Calculated properties

compound & symmetry & system & functional & remark & result \\
\hline
Si2CN4 & Aea2 & Re on Si's site & DD-RSH-CAM & - & zero-phonon line for electron capture in charge state +1 4.32 eV; reorganisation energy λ for electron capture by a centre of charge +1 0.70 eV; average phonon energy for electron capture in charge state +1 136 meV; classical energy barrier to non-radiative electron capture by the defect in charge state +1 4.69 eV; peak emission energy E_em for electron capture at charge +1 (if radiative) 3.62 eV; spectral width of the emission at T = 300 K (e⁻ capture, initial q = +1) 0.73 eV \\
amorphous indium gallium zinc oxide with an atomic ratio of In:Ga:Zn = 5:1:3 & - & O atom (bonded to 2 In and 1 Zn; 3.90 Å from the defect) at an O vacancy (charge 0; the missing O was bonded to 1 In, 1 Ga and 1 Zn; nearest metals Ga at 1.4 Å, Zn at 1.6 Å, In at 2.1 Å, Zn at 3.3 Å and Zn at 3.4 Å) & LAK on r²SCAN geometries & such values missed their lab check; a learned potential made the glass & ¹⁷O quadrupolar coupling constant C_Q 3.78 MHz \\
gaseous RuH(chd)(SH)(CO)2 & - & chd: 1,3-cyclohexadiene & ωB97X-D3(BJ) & a species has a lower, rearranged form & electric dipole moment 4.06 D \\
gas-phase dissociative electron attachment e⁻ + GeH3(hmds) → GeH2(hmds) + H⁻ & - & hmds: bis(trimethylsilyl)amido & r²SCAN-D4//ωB97X-D3(BJ) & not checked against measurements & thermochemical threshold at 0 K 2.64 eV \\
HfO2 (amorphous, 6.7 surface OH per nm²) & - & surface Hf atom (bonded to 6 O, and to O of the adsorbate; 3.0 Å below the adsorbate-free surface's top heavy atom) beside the adsorbed product of the step O-AlMe2* + H2O → O-AlMe(OH)* + CH4 (earlier: AlMe3 monomer binds at O-H and loses Me as CH4), surface coverage 0.84 nm⁻² & r²SCAN on r²SCAN+rVV10 geometries & one small patch, and a learned potential made the glass; the product may have lower forms & Bader atomic charge q(Hf) in the electronic ground state 2.69 e; Bader charge of Hf with the core hole (hole charge included) 2.84 e \\
fragmentation of surface-bound Co(CO)3 into Co(CO)2 and CO adsorbates on Si-terminated CoSi2(111) after preadsorption of 2.7 × 10¹⁴ Co atoms/cm² & - & cell cross-section 1.12 nm^2 & optB88-vdW//rev-vdW-DF2 & the same calculation in rev-vdW-DF2 missed its lab check on clean surfaces' barriers & activation barrier relative to the adsorbed reactant 0.10 eV \\
gaseous Mo((CH3)3CN)2Cl & - & - & ωB97M-V//ωB97X-D3(BJ) & - & lowest-energy spin multiplicity 2 \\
clean (001) facet of m-WO3 & - & etch step HF(g) → F (on 1 W) + H (on 1 O) (HF splitting its H-F bond, starting over W and O), 1.08 nm^2 surface supercell & r²SCAN+rVV10 & - & lower bound on the magnitude of the transition-state imaginary frequency 284 cm^-1 \\
Cu & Fm-3m & Co_Cu–Co_Cu defect pair, 108 sites, pair separation 3.58 Å, site-to-site distance 3.57 Å, 4 host atoms adjacent to both, ferromagnetic (parallel) spins & PBEsol on rescaled r²SCAN geometries & the same calculation in r2SCAN missed its lab check on indium's pairs in Cu and Ag & binding energy (positive for attraction) 0.003 eV \\
gaseous GeHF2Cl & - & name: chlorodifluorogermane & G0W0@ωB97X-D3(BJ)//ωB97X-D3(BJ) & not checked against measurements & IE of occupied level 10, numbered from the top with degenerate levels merged 20.1 eV; IE of occupied level 11, numbered from the top with degenerate levels merged 26.1 eV; IE of occupied level 12, numbered from the top with degenerate levels merged 37.0 eV \\
γ-InSe (R3m) with Ge on 6.25% of the In sites (1.1×10²¹ cm⁻³) & - & bulk layered crystal, periodic array of neutral dopants, site beside 3 Se and 1 In (in its layer's upper half, along z), at the undoped r2SCAN+rVV10 lattice, site symmetry 3m, no spin-orbit coupling & r²SCAN on r²SCAN+rVV10 geometries & not checked against measurements; another form is close in energy, and other methods may prefer it; its carriers are neither clearly free nor bound; the conduction band edge is ill-defined & doping-induced shift of the lowest level of the split conduction band edge -0.632 eV; spectral weight of the lowest CBM-derived level 38 %; ΔE_C on doping, 2nd-lowest sublevel of the split edge 0.202 eV; spectral weight of the second-lowest level of the split conduction band edge 59 % \\
subsurface interstitial H under the Si-terminated C49-TiSi2(021) surface & - & axes a < c < b, the most weakly bound atom of an adsorbed layer of 9.8 H atoms/nm² (8 per cell), with the others left on the surface, most stable site 2.37 to 4.73 Å deep & rev-vdW-DF2 & the real surface would probably be partly covered by its own adatoms; metastable, as a structure with another adatom moved lies lower & ν_min(H) (lowest of 3 modes, fixed host) 857 cm^-1; wavenumber ν̃ of the second highest of three localised hydrogen vibrations in a static lattice 945 cm^-1; H local vibrational mode (LVM) frequency, highest of three, host frozen 1229 cm^-1 \\
an NbOI2-type monolayer of TaOFCl (F above, Cl below) & - & relaxed from a polar start & HSE06 on r²SCAN+rVV10 geometries & not checked against measurements; it has no polar well & V(top vacuum) − V(bottom vacuum) -1.183 V \\
oxidation by aqueous peracetic acid (PAA) of the Si-H bond in silicon modeled as a SiH(SiH3)(OH)-H cluster & - & extra explicit H2O: 3, etchant: 1 mol/L, reaction type: multistep oxidation & r²SCAN-D4/SMD//B3LYP-D4 & this method missed its lab check & Gibbs free energy barrier at 25 °C (largest rise from the reactants or any preceding minimum) 62.7 kJ mol⁻¹; log10 of the Eyring rate constant per bond (s⁻¹) at 25 °C and 1 M etchant 1.8 \\
amorphous In2O3 & - & In atom (bonded to 5 O; to 4 O without the defect; 3.52 Å from the defect) at interstitial H (charge -1; as a hydroxyl; nearest metals In at 2.6 Å, In at 2.7 Å, In at 2.8 Å, In at 3.5 Å and In at 3.6 Å) & r2SCAN & such values missed their lab check, which had only other elements; a learned potential made the glass; the structure isn't a minimum in HSE06; it may ionize in a larger cell; metals trap two of the electrons, and in HSE06 such forms are almost never as stable as charge +1; includes a lasting rearrangement of the glass; the sign means little, as η is near 1 & ¹¹⁵In quadrupolar coupling constant C_Q 224 MHz; asymmetry parameter of the nuclear quadrupole interaction 0.95 \\
perovskite-type SrZrO3/BaZrO3 superlattice with (001) interfaces & - & 1/1 cation-plane stacking, zero stress, P21/m symmetry & r²SCAN+rVV10 & not checked against measurements; its symmetry isn't settled & O contribution to the valence band maximum 0.96; normalized projection of the CBM onto Zr atoms 0.86; normalized projection of the CBM onto O atoms 0.06; normalized projection of the CBM onto Sr atoms 0.05 \\
N3 Nb4 & I4/mmm & nitrogen-site platinum, most favorable crystallographically distinct site & r2SCAN & - & Bader charge on Pt -1.56 e; magnetic moment on the Pt atom 0 μ_B; trace of the relaxation volume tensor 16.8 Å³; d_min(Pt-Nb) 2.44 angstrom; d_min(Pt-N) 3.10 angstrom \\
zinc-blende ZnSe & F-43m & In on Zn's site, charge +1, no free-carrier scattering, 1e20 defects/cm³, 300 K, relaxation-time approximation & HSE06 (partly with r²SCAN force constants) + T-matrix and Boltzmann transport & the same calculation in r2SCAN missed its lab check on dopants that give free carriers; the defect's scattering is probably a little low & vibrational frequency below which modes carry 50% of the phonon heat flux 1.4 THz; phonon MFP at 50% thermal conductivity accumulation 90 nm \\
rutile TiO2 & P4_2/mnm & titanium-site vanadium, charge -1, spin 1, about D2h symmetry, nucleus: Ti with 6 O at 1.93 to 2.00 Å, 3.57 Å from the atom with the most spin, mean of 4 alike & r²SCAN on HSE06 geometries & - & spin density integrated over the atom's Voronoi cell 0.008 electrons \\
CH3N* → CH3* + N* on the Al-terminated NiAl(100) surface & - & - & rev-vdW-DF2 & not checked against measurements & ΔE_rxn (species adsorbed separately) -0.91 eV \\
attack of HF2⁻(aq) that breaks the Sc–O bond of Sc(OH)2(H2O)-OSi(OH)3 (a cluster representing scandium silicate) & - & microsolvated by 3 extra waters, 1 mol/L etchant, metal binds the entering ligand first & ωB97M-V/SMD//B3LYP-D4 & this method missed its lab check; the metal has fewer neighbors than in many solids, so may react far more easily than its film; the metal may hold too few waters; ωB97M-V's barriers on metals are below measured ones; forms with a further bridge, which can be much lower, were left out & in vacuo electronic energy contribution to the free energy of activation at 25 °C 25.8 kJ mol⁻¹; continuum solvation contribution to the Gibbs energy of activation at 25 °C 20.1 kJ mol⁻¹; ZPE correction to the activation free energy at 25 °C -3.5 kJ mol⁻¹; finite-temperature enthalpy correction to the Gibbs free energy barrier (without ZPVE) at 25 °C -3.7 kJ mol⁻¹; entropic contribution (−TΔS‡) to the Gibbs free energy of activation at 25 °C 7.3 kJ mol⁻¹ \\
the reaction SiH3F* → SiH3* + F* on Si/Ti-terminated Ti5Si3(0001) & - & - & harmonic transition-state theory on rev-vdW-DF2 & this method missed its lab check on barriers; the program warned about an electronic state; it probably has a faster way to split & log10 of the forward rate constant in s⁻¹ at 200 °C 9.7; log10 of the forward rate constant in s⁻¹ at 300 °C 10.3; log10 of the forward rate constant in s⁻¹ at 400 °C 10.7; log10 k_b (s⁻¹ per site, unit coverages) at 300 °C 0.9; log10 of the probability of reaction per surface impingement from the gas at 300 °C 0.0 \\
hexagonal GaN & - & lithium-fluorine pair (Li_Ga–F_i), net spin moment: 1 μB for charge 0, 0 μB for charge -1 & r2SCAN & the same atoms are lower as another defect; such values missed their lab check & effective phonon energy ħΩ in charge state 0, along the 0/-1 configuration coordinate 31 meV; reorganisation energy λ for q = -1, starting at the q = 0 equilibrium geometry 0.61 eV; Huang–Rhys factor on the q = -1 potential energy surface, starting from the q = 0 structure 14; effective phonon energy ħΩ in charge state -1, along the 0/-1 configuration coordinate 39 meV; spectral width of the emission at T = 0 K (e⁻ capture, initial q = 0) 0.42 eV \\
bare Mo(110) & - & band of the antisymmetric Mo-N stretch of NH bonded to three Mo (the lower in wavenumber of 2 such; one mode per cell) at the reacting site after the step NH2* → NH* + H* (earlier: NH2 is adsorbed alone), 1.1 nm² cell & PBEsol & the product may have lower forms & average length of the stretching bonds 2.094 angstrom \\